First-principles data

RbTl2NpCl6 (space group R3, rhombohedral) by HSE06 hybrid DFT -> computed band gap 3.66 eV